Computed values

When a neutral fluorine interstitial in monoclinic ordered Ge₀.₂₅Si₀.₇₅ in C2 (24-site supercell) is calculated with GGA-PBEsol, the greatest distance moved by any host atom is 0.485 angstrom.
When a neutral oxygen interstitial in rhombohedral ordered Zr₀.₅Ti₀.₅N in R-3m (32-site supercell) is calculated with LDA, the greatest distance moved by any host atom is 0.242 angstrom.
When a neutral boron interstitial in hexagonal Nb₂CO in P-6m2 (36-site supercell) is calculated with GGA-PBE, the greatest distance moved by any host atom is 0.074 angstrom.
We ran r²SCAN on a neutral nickel-on-copper antisite in tetragonal PtNiCuAl₃ in P4mm (24-site supercell) and found that its greatest distance moved by any host atom is 0.062 angstrom.